DFT results

Formula; Space group; Functional; Remark; Result
AuCuSn2; P-3m1; GGA-PBEsol; -; "elastic constant C13 63.65 GPa; elastic constant C33 174.0 GPa; elastic constant C44 43.39 GPa"
hexagonal HfSiC2; P6_3mc, hexagonal; r²SCAN; -; "elastic constant C13 122.0 GPa; elastic constant C33 283.1 GPa; elastic constant C44 37.93 GPa"
trigonal Ga3As2Sb; P3m1, trigonal; GGA-PBE; doubtful; "elastic constant C13 26.40 GPa; elastic constant C33 115.8 GPa; elastic constant C44 31.24 GPa"
B4AlNAs4; R3m; GGA-PBEsol; -; "elastic constant C13 46.71 GPa; elastic constant C33 339.6 GPa; elastic constant C44 93.73 GPa; Poisson's ratio (Hill average) 0.184; longitudinal speed of sound in a polycrystal 7.853 km/s; transverse speed of sound in a polycrystal 4.887 km/s"
MgZnSe2; P3m1; GGA-PBEsol; -; "elastic constant C13 38.81 GPa; elastic constant C33 95.90 GPa; elastic constant C44 14.71 GPa"
hexagonal ScY2AlO6; P-6m2, hexagonal; r2SCAN+rVV10; -; "elastic constant C13 131.3 GPa; elastic constant C33 265.4 GPa; elastic constant C44 106.2 GPa; Poisson's ratio (Hill average) 0.304; longitudinal speed of sound in a polycrystal 7.877 km/s; transverse speed of sound in a polycrystal 4.177 km/s"
tetragonal YInN2; I4_1/amd, tetragonal; GGA-PBE; -; "elastic constant C13 117.4 GPa; elastic constant C33 280.9 GPa; elastic constant C44 109.4 GPa; Poisson's ratio (Hill average) 0.255; longitudinal speed of sound in a polycrystal 6.313 km/s; transverse speed of sound in a polycrystal 3.620 km/s"
rhombohedral ReSSe; R3m, rhombohedral; r2SCAN+rVV10; -; "elastic constant C13 36.73 GPa; elastic constant C33 55.15 GPa; elastic constant C44 11.60 GPa; Poisson's ratio (Hill average) 0.322"
tetragonal LiSb; P4/mmm, tetragonal; GGA-PBEsol; -; "elastic constant C13 19.88 GPa; elastic constant C33 64.64 GPa; elastic constant C44 5.67 GPa; Poisson's ratio (Hill average) 0.353; longitudinal speed of sound in a polycrystal 3.549 km/s; transverse speed of sound in a polycrystal 1.692 km/s"
trigonal Ca3SnCl8; P3m1, trigonal; LDA; -; "elastic constant C13 16.15 GPa; elastic constant C33 24.78 GPa; elastic constant C44 9.14 GPa; Poisson's ratio (Hill average) 0.299"
CdMg4S3Se2; R3m; GGA-PBEsol; -; "elastic constant C13 38.32 GPa; elastic constant C33 82.55 GPa; elastic constant C44 14.64 GPa; Poisson's ratio (Hill average) 0.361; longitudinal speed of sound in a polycrystal 4.899 km/s; transverse speed of sound in a polycrystal 2.285 km/s"
rhombohedral BaHgSe2; R-3m, rhombohedral; GGA-PBE; -; "elastic constant C13 18.77 GPa; elastic constant C33 51.75 GPa; elastic constant C44 1.73 GPa"